DFT results

## monoclinic Br2Cl3F5Na8Tl2 (space group Pm)
DFT-PBEsol results
remark: doubtful: the cell and its end members may not have kept one structure
energy of mixing from Na4TlCl4Br and Na4TlF4Br in the R-3m structure: 25.07 meV/atom